Calculated properties

formula & space group & case & functional & result \\
\hline
CaBaF$_4$ & P4/mmm, No. 123 & +3% equibiaxial strain in (001), other strain components zero & PBE & E$_{strained}$ − E$_{unstrained}$ 11.26 meV/atom; mean in-plane stress (negative in compression) 3.687 GPa \\
Na$_3$Cl$_2$Br & I4/mmm, No. 139 & +3% equibiaxial strain in (110), other strain components zero & SevenNet-0 (machine-learned potential) & E$_{strained}$ − E$_{unstrained}$ 6.614 meV/atom; mean in-plane stress (negative in compression) 1.315 GPa \\
HgCdSTe & P2, No. 3 & +3% isotropic strain within the (100) plane & PET-OMat-S (machine-learned potential) & E$_{strained}$ − E$_{unstrained}$ 9.057 meV/atom; mean in-plane stress (negative in compression) 1.603 GPa \\
InGa5AlSb7 & R3m & +1.6% biaxial strain in the (10-10) plane & PBE & E$_{strained}$ − E$_{unstrained}$ 4.159 meV/atom; mean in-plane stress (negative in compression) 1.390 GPa \\
AlGa$_4$P$_5$ & R3m, No. 160 & +6.75% [11-20]/[1-100] shear strain & PET-OMat-S+D3(BJ) (machine-learned potential) & E$_{strained}$ − E$_{unstrained}$ 15.67 meV/atom; σ$_{shear}$ 3.672 GPa \\
GaIn$_3$Se$_4$ & P3m1, No. 156 & +3.6% [1-100]/[0001] shear strain & PBE+D3(BJ) & E$_{strained}$ − E$_{unstrained}$ 0.921 meV/atom; σ$_{shear}$ 0.271 GPa \\
Ag2TaNbO6 & R3 & +1.5% biaxial strain in the (0001) plane & MACE-MPA-0 (machine-learned potential) & E$_{strained}$ − E$_{unstrained}$ 3.813 meV/atom; mean in-plane stress (negative in compression) 3.111 GPa \\
Ag$_3$Na$_3$K$_2$Se$_4$ & Cm, No. 8 & +1% isotropic strain within the (001) plane & PBE & E$_{strained}$ − E$_{unstrained}$ 0.678 meV/atom; mean in-plane stress (negative in compression) 0.430 GPa \\